Calculated properties

PBE0-D3(BJ)/SMD//B3LYP-D4 predicts that aqueous-phase Si–N bond breaking by NH3 in silicon nitride modeled by the Si(NH2)3-NH2 cluster (3 added explicit waters, c(etchant) = 1 mol/L, along the associative path) (remark: this method missed its lab check; the change with temperature is unreliable; ωB97M-V's Si-N barriers are far below those from measured etch rates) has a log₁₀(k_TST/s⁻¹) per bond (80 °C, [etchant] = 1 M) of 2.5.

PBEsol on HSE06 geometries predicts that Mg on Al's site next to a vacancy of N in wurtzite AlN (P63mc) (charge +1, spin 1/2, about Cs symmetry, nucleus: Al with 3 N at 1.83 to 1.85 Å, with the most spin, mean of 2 alike) (remark: the isotropic part lacks core polarization) has an a_iso(²⁷Al) of 70.8 MHz and a ²⁷Al dipolar hyperfine coupling b (A∥ = a_iso + 2b) of 13.2 MHz.

DFT-r2SCAN gives a Zn atom (bonded to 4 O; 3.64 Å from the defect) at an O vacancy holding two H (charge 0; as two H on metals; the missing O was bonded to 1 Ga and 3 Zn; nearest metals Ga at 1.8 Å, Zn at 2.0 Å, Zn at 2.7 Å, Zn at 2.8 Å and Zn at 3.1 Å) in amorphous gallium-zinc oxide (1:5 Ga:Zn) (remark: such values missed their lab check; a learned potential made the glass) a C_Q (e²qQ/h) of ⁶⁷Zn of 33.2 MHz and an electric field gradient asymmetry parameter of 0.13.

r2SCAN+rVV10 predicts that anatase-phase TiO2 in which 1 Zn and 2 Sb replace Ti atoms in a cell of 16 formula units (most stable configuration found, fully relaxed cell, C2 symmetry) (remark: not checked against measurements) has a mean Sb–X distance (X = bonded atom) of 1.964 Å, a shortest Sb–ligand distance of 1.930 Å, a CN_eff(Sb) of 6, a Δr_max(Sb) from the ideal site of 0.01 Å, a mean Ti–X distance (X = bonded atom) of 1.947 Å and a shortest Ti–ligand distance of 1.849 Å.

r2SCAN molecular dynamics predicts that the recoil ejection of Cl from the surface of Cl-dosed single-layer MoS2, 2.9 Cl per nm² (Cl knocked outward at 0° to the surface normal, starting 4.29 Å below the highest atom, 2 Cl-Mo bonds to the substrate, 1.40 nm² supercell at 0 K) (remark: not checked against measurements; it passes close to another atom) has a threshold recoil energy of 4.66 eV and a recoil threshold energy normalised by the frozen-atom removal energy of 1.34.

DFT-r2SCAN predicts that Al2 Pt1 (#225) (C1 (fluorite) structure, equal triaxial tension) (remark: past the first instability in r2SCAN) has a shortest Pt–Al bond length at peak stress among bonds present in the unstrained crystal of 2.91 Å, a maximum Pt–Al bond length at peak stress (bonds as defined in the unstrained crystal) of 2.91 Å, a minimum Al–Al distance at maximum stress among atoms that are neighbors in the unstrained crystal of 3.36 Å and a longest Al–Al bond length at peak stress (bonds as defined in the unstrained crystal) of 3.36 Å.

HSE06 on r2SCAN+rVV10 geometries gives ZB GaN containing 12.5% zinc and 12.5% tin (cation basis) (unstressed, disorder represented by a single Ga36Zn6Sn6N48 quasirandom cell) (remark: this method missed its lab check) a computed band gap (counting any defect levels) of 1.95 eV.

rev-vdW-DF2 predicts that the surface reaction Nb(CH3)3Cl2(a) → Nb(CH3)2Cl2(a) + CH3(a) on Si-terminated NbSi2(10-12) with Cl preadsorbed at 7.8 atoms nm⁻² (slab cell with a surface area of 1.53 nm²) (remark: the layer has a lower arrangement that the search missed; the surface itself rearranges; DFT didn't follow the whole path) has a Nb-C bond length in the transition state (breaking bond) of 2.34 Å, a magnitude of the TS imaginary frequency with the slab atoms held fixed of 171 cm-1, a net QTAIM charge on the adsorbate in the transition state of 0.07 e and a ZPE difference between transition state and initial state of -0.02 eV.

HSE06-D3(BJ)//r2SCAN+rVV10 gives the etch step (*Ge)(*Si)Si(OH)2 + H2O(g) + H2O(g) → (*Si)Si(OH)3 + *GeH + H2O(g) (H2O breaking the Si-Ge back bond, with a second H2O as the proton's relay; once the site has reacted with 1 H2O) on dimerized Si0.5Ge0.5(100)-(2×1) with all dimer atoms singly capped by hydrogen (at the Si that loses its 2.40 Å bond, starting from O at 1.64 and 1.65 Å, Si at 2.36 Å and Ge at 2.40 Å, 1.22 nm² surface cell) (remark: not checked against measurements; one random arrangement of the alloy) a total adsorption energy of the two co-adsorbed reactants (negative for exothermic adsorption) of -1.04 eV, a relative energy of the separated products (separated reactants = 0) of -0.53 eV, an energy change on forming the adsorbed products from the separated reactants of -0.83 eV and a desorption energy of the gas-phase product of 0.30 eV.

LAK on r2SCAN geometries gives an O atom (bonded to 4 In; 1.73 Å from the defect) at an O vacancy (charge +2; the missing O was bonded to 4 In; nearest metals In at 2.1 Å, In at 2.3 Å, In at 2.6 Å, In at 2.7 Å and In at 3.3 Å) in am-In2O3 (remark: such values missed their lab check; a learned potential made the glass) a nuclear quadrupole coupling constant C_Q of ¹⁷O of 3.15 MHz.

r2SCAN on r2SCAN+rVV10 geometries predicts that an O atom (in C5MoO5; bonded to C and Mo) of reacted Mo(CO)6 (split into C5MoO5 (on Ni) and CO (on Ni)) on clean (111) surface of nickel (adsorbed at a surface density of 1.20 × 10¹⁴ per cm²) (remark: other products may be lower) has an atoms-in-molecules (AIM) charge on O in the ground state of -1.15 e, a Bader atomic charge q(O) in the core-hole final state, hole charge counted of -0.75 e and a core-hole-induced increase in the adsorbate's Bader electron count (overestimates CT) of 0.99.

RPBE//rev-vdW-DF2 gives the dissociation of adsorbed CCHCHCHCC into adsorbed CCCHCHCC and H on Si/Ti-terminated C54 TiSi2(131) (a < b < c setting) (remark: not checked against measurements) an energy change of the surface reaction, each species adsorbed on its own of 0.36 eV.

optB86b-vdW predicts that a bilayer of MoSiGeN4 (N-Si-N-Mo-N-Ge-N from the bottom) on WSi2N4 in AbBcBbA BcCaCcB stacking (sites labeled bottom to top, uppercase for anions and lowercase for cations, strained to the same lattice parameter) (remark: not checked against measurements) has a perpendicular distance between facing atomic planes of neighbouring layers of 2.987 Å, an electrostatic potential of the top vacuum region relative to the bottom one of -414.1 mV, a wavenumber of the rigid-layer shear mode of 15.9 cm-1 and an interlayer breathing frequency ωLB in the rigid-layer model of 28.7 cm-1.

HSE06 ΔSCF predicts that an O atom (bonded to 3 Hf at 2.04 to 2.07 Å; 2.6 Å from the defect's centre; 3.6 Å into the amorphous HfO2 from the interface) at an O vacancy (charge 0; 5.3 Å into the amorphous HfO2 from the interface) in a stack of HfO2/Si(001) interface (remark: atoms' shifts narrowly missed their lab check; one small model of the interface) has a ΔEB(O 1s) relative to the same atom in the defect-free system of 0.04 eV.

ωB97M-V/SMD//B3LYP-D4 predicts that the first TS of Ta-O cleavage (Ta2O5 cluster model TaO(OH)2-OTaO(OH)2, etching species F⁻, aqueous) (2 further explicit waters, etchant at 1 mol/L, a path on which the metal first binds the new group; at this point: Ta-F forms) has a Ta-O Wiberg bond order (bond to the leaving group) of 1.02, an IAO charge on the central Ta atom of 1.98 e, a net atomic charge of the leaving O from IAO population analysis of -0.84 e and a Wiberg bond order of the Ta–F bond being formed of 0.07.

DFT-r2SCAN predicts that a Ga atom (bonded to 5 O; 3.71 Å from the defect) at interstitial H (charge -1; as H on metal; nearest metals In at 1.8 Å, Ga at 1.9 Å, Ga at 2.3 Å, In at 2.6 Å and Ga at 3.7 Å) in amorphous In-Ga-Zn-O (In:Ga:Zn = 3:2:1) (remark: such values missed their lab check; a learned potential made the glass; usually not the lowest form at this charge; includes a lasting rearrangement of the glass) has a ⁷¹Ga quadrupolar coupling constant C_Q of 19.0 MHz and an electric field gradient asymmetry parameter of 0.30.

ωB97M-V//r2SCAN+rVV10 gives WCl5 adsorbed on bare wurtzite ZnO(10-10) (coverage 0.75 per nm², intact) (remark: not checked against measurements; a bond of the surface opens) an adsorption energy (negative if bound) of -4.00 eV.

HSE06 on r2SCAN geometries predicts that a Ga atom (bonded to 5 O; 3.45 Å from the defect) at interstitial H (charge -1; as H on metal; nearest metals Ga at 1.5 Å, Ga at 2.6 Å, Ga at 2.7 Å, In at 2.8 Å and Ga at 3.1 Å) in amorphous indium-gallium oxide (1:5 In:Ga) (remark: such values missed their lab check; a learned potential made the glass; usually not the lowest form at this charge; includes a lasting rearrangement of the glass; the sign means little, as η is near 1) has a ⁷¹Ga quadrupolar coupling constant C_Q of 17.1 MHz.

B3LYP-D4/C-PCM predicts that the second transition state in the aqueous cleavage of the Si-N bond of SiF3-NHSiF3 (a cluster model of silicon nitride) by F⁻ (3 further explicit waters, etchant at 1 mol/L, associative path; at this point: Si-O forms) has a Si–N distance to the leaving group of 1.759 Å, an absolute value of the imaginary frequency of 81 cm-1, a d(Si–O) of the forming bond of 2.764 Å and a ∠(forming bond, bond to LG) of 79 degrees.

DFT-r2SCAN gives the Sc(Si)–Mg(Si) complex in 4H-SiC (ground-state structure at each charge state q) (remark: the spin is unsure; not checked against measurements) a relaxation volume in charge state -1 with the Fermi level at the valence band maximum of 16.5 Å^3, a charge-state -1 relaxation volume, Fermi level pinned to the conduction band edge of 16.2 Å^3, a strain derivative of the defect formation energy, dE_f/dε, for biaxial tension in the (001) plane, q = -1, EF at the VBM of -465 meV/%, a dE_f/dε for uniaxial stress ∥ [100] (ε > 0 in tension, q = -1, EF = E_VBM, min. over orientations) of -203 meV/% and a maximum strain derivative of the defect formation energy over orientations, uniaxial tension along [100], charge state -1, Fermi level at the VBM of -153 meV/%.

DFT-r2SCAN gives an O atom (bonded to 1 In and 3 Zn; 3.18 Å from the defect) at an O vacancy holding one H (charge -1; as H on metal; the missing O was bonded to 1 In and 3 Zn; nearest metals Zn at 1.9 Å, Zn at 2.0 Å, Zn at 2.1 Å, In at 2.2 Å and Zn at 3.1 Å) in amorphous indium-zinc oxide (1:3 In:Zn) (remark: such values missed their lab check; a learned potential made the glass; it may ionize in a larger cell; metals trap two of the electrons, and in HSE06 such forms are almost never as stable as charge +1; the sign means little, as η is near 1) a nuclear quadrupole coupling constant C_Q of ¹⁷O of -1.01 MHz and an electric field gradient asymmetry parameter of 0.98.

r2SCAN+rVV10 predicts that a surface F atom (bonded to Si, and to Hf of the adsorbate; level with the adsorbate-free surface's top heavy atom) beside intact adsorbed Hf(NEtMe)4 on low-cristobalite SiO2(101) with surface fluorine at an areal density of 4.9 nm⁻² (adsorbed at a surface density of 0.61 × 10¹⁴ per cm²) has a fluorine–silicon bond length of 1.79 Å and a length of the F-Hf bond to the adsorbed species of 2.26 Å.

DFT-r2SCAN predicts that the V_Al–Ar complex in Al1 Os1 (#221) (Ar in a 7Al+4Os shell, one Os atom on an Al site, vacancy-formation cost included, Ar gas and elemental Al as reservoirs) (remark: not checked against measurements) has a solution energy without ZPE correction of 9.44 eV and a solution energy E_sol including zero-point energy of 9.48 eV.

DFT-PBEsol gives Br interstitial migration in Al1 As1 (path: the lowest for long-range travel, charge +1) (remark: not checked against measurements) a lowest principal value of the elastic dipole difference, saddle point minus orientation-averaged ground state (positive = expansive) of -0.3 eV, an intermediate principal value of the saddle-point elastic dipole tensor relative to the orientation-averaged ground state (positive = expansive) of 0.4 eV and a largest principal value of the saddle-point elastic dipole tensor relative to the orientationally averaged ground-state dipole tensor (positive for lattice expansion) of 6.4 eV.